clean anatase TiO$_{2}$(101), surface Ti atom (bonded to 5 O, and to Cl of the adsorbate; 0.8 Å below the adsorbate-free surface's top heavy atom) beside intact adsorbed Si2Cl6, surface coverage 0.86 nm⁻²
functional: r2SCAN on r2SCAN+rVV10 geometries
remark: at best metastable, as a reacted form is lower
ground-state Bader charge of Ti: 2.27 e
final-state partial charge on Ti from Bader analysis, including the charge of the core hole: 2.06 e